DFT results

Calculations on the Sc-Cu-Ga compound Sc2CuGa2 in C2/m, no. 12 with r²SCAN yield an interband ε2 (3 eV) of 9.7 and an interband ε2 (5 eV) of 11.
With r²SCAN, we obtain for the W-Fe-Co compound W2Fe3Co in P63/mmc, no. 194 an interband ε2 (3 eV) of 21 and an interband ε2 (5 eV) of 13.
With r²SCAN, we obtain for Ba2LuCmO6 in Fm-3m, no. 225 an interband ε2 (0.5 eV) of 5.3, an interband ε2 (0.75 eV) of 0.73, an interband ε2 (1 eV) of 0.27, an interband ε2 (1.25 eV) of 1.6, an interband ε2 (1.5 eV) of 4.1 and an interband ε2 (2 eV) of 1.5.
Calculations on Pd4Ba2Ge3Sb in P-4m2, no. 115 with r²SCAN yield an interband ε2 (3 eV) of 6.8 and an interband ε2 (5 eV) of 8.4.
With r²SCAN, we obtain for LuAu4 in I4/m an interband ε2 (0.5 eV) of 12, an interband ε2 (0.75 eV) of 10, an interband ε2 (1 eV) of 16, an interband ε2 (1.25 eV) of 30, an interband ε2 (1.5 eV) of 37 and an interband ε2 (2 eV) of 24.
Calculations on full-Heusler FeCo2Ge with r²SCAN yield an interband ε2 (3 eV) of 15 and an interband ε2 (5 eV) of 8.7.
With r²SCAN, we obtain for GaNi7Sb2As2 in I4/mmm, no. 139 an interband ε2 (0.5 eV) of 62, an interband ε2 (0.75 eV) of 57, an interband ε2 (1 eV) of 53, an interband ε2 (1.25 eV) of 47, an interband ε2 (1.5 eV) of 36 and an interband ε2 (2 eV) of 20.
With r²SCAN, we obtain for Hf4CNS2 in P-3m1, no. 164 an interband ε2 (3 eV) of 11 and an interband ε2 (5 eV) of 5.9.
With r²SCAN, we obtain for the Sc-Ni-Pt compound Sc2NiPt in P4/mmm, no. 123 an interband ε2 (3 eV) of 6.7 and an interband ε2 (5 eV) of 12.
With r²SCAN, we obtain for Sc2FePdC (scandium iron palladium carbide) in P4/mmm, no. 123 an interband ε2 (0.5 eV) of 37, an interband ε2 (0.75 eV) of 31, an interband ε2 (1 eV) of 30, an interband ε2 (1.25 eV) of 20, an interband ε2 (1.5 eV) of 15 and an interband ε2 (2 eV) of 14.
Calculations on LaAu2Ge2 (lanthanum gold germanide) in P4/nmm, no. 129 with r²SCAN yield an interband ε2 (0.5 eV) of 68, an interband ε2 (0.75 eV) of 42, an interband ε2 (1 eV) of 32, an interband ε2 (1.25 eV) of 20, an interband ε2 (1.5 eV) of 17 and an interband ε2 (2 eV) of 22.
Calculations on FeCoPd4 in P4/mmm with r²SCAN yield an interband ε2 (3 eV) of 13 and an interband ε2 (5 eV) of 5.2.
With r²SCAN, we obtain for the Zr-Nb compound Zr5Nb in Cmmm, no. 65 an interband ε2 (0.5 eV) of 100, an interband ε2 (0.75 eV) of 64, an interband ε2 (1 eV) of 43, an interband ε2 (1.25 eV) of 29, an interband ε2 (1.5 eV) of 21 and an interband ε2 (2 eV) of 16.
With r²SCAN+rVV10, we obtain for AuBi2As (gold bismuth arsenide) in R-3m, no. 166 an interband ε2 (3 eV) of 4.8 and an interband ε2 (5 eV) of 2.1.
Calculations on Pd9Ga2Sn in P4/mmm with r²SCAN yield an interband ε2 (0.5 eV) of 33, an interband ε2 (0.75 eV) of 23, an interband ε2 (1 eV) of 23, an interband ε2 (1.25 eV) of 30, an interband ε2 (1.5 eV) of 40 and an interband ε2 (2 eV) of 35.
Calculations on the Ti-Ir-Au compound Ti3Ir2Au in P4/mmm, no. 123 with r²SCAN yield an interband ε2 (0.5 eV) of 56, an interband ε2 (0.75 eV) of 45, an interband ε2 (1 eV) of 39, an interband ε2 (1.25 eV) of 27, an interband ε2 (1.5 eV) of 24 and an interband ε2 (2 eV) of 21.
Calculations on C15 Fe2Zr in Fd-3m, no. 227 with r²SCAN yield an interband ε2 (0.5 eV) of 25, an interband ε2 (0.75 eV) of 27, an interband ε2 (1 eV) of 43, an interband ε2 (1.25 eV) of 36, an interband ε2 (1.5 eV) of 35 and an interband ε2 (2 eV) of 27.
With r²SCAN, we obtain for the Sc-Hf-Au compound Sc5HfAu6 in Immm, no. 71 an interband ε2 (0.5 eV) of 71, an interband ε2 (0.75 eV) of 34, an interband ε2 (1 eV) of 18, an interband ε2 (1.25 eV) of 10, an interband ε2 (1.5 eV) of 8.4 and an interband ε2 (2 eV) of 7.5.
Calculations on Ti2CoCu in P4/mmm with r²SCAN yield an interband ε2 (0.5 eV) of 55, an interband ε2 (0.75 eV) of 45, an interband ε2 (1 eV) of 23, an interband ε2 (1.25 eV) of 15, an interband ε2 (1.5 eV) of 16 and an interband ε2 (2 eV) of 15.
Calculations on La2Ni3AuSi4 (lanthanum nickel gold silicide) in P-4m2, no. 115 with r²SCAN yield an interband ε2 (3 eV) of 11 and an interband ε2 (5 eV) of 10.
Calculations on the La-Ni-Rh compound LaNiRh in P-6m2, no. 187 with r²SCAN yield an interband ε2 (0.5 eV) of 22, an interband ε2 (0.75 eV) of 29, an interband ε2 (1 eV) of 40, an interband ε2 (1.25 eV) of 39, an interband ε2 (1.5 eV) of 40 and an interband ε2 (2 eV) of 28.
Calculations on the Ba-Pd-Al-Sn compound Ba2Pd4AlSn in P-3m1, no. 164 with r²SCAN yield an interband ε2 (0.5 eV) of 40, an interband ε2 (0.75 eV) of 14, an interband ε2 (1 eV) of 11, an interband ε2 (1.25 eV) of 10, an interband ε2 (1.5 eV) of 7.6 and an interband ε2 (2 eV) of 7.1.
Calculations on the Pt-Cu-Ag compound Pt4Cu5Ag in Pmmm, no. 47 with r²SCAN yield an interband ε2 (3 eV) of 12 and an interband ε2 (5 eV) of 4.9.
Calculations on the Sr-Pd-Pt-Zn compound Sr2PdPt3Zn4 in P-4m2, no. 115 with r²SCAN yield an interband ε2 (3 eV) of 10 and an interband ε2 (5 eV) of 4.4.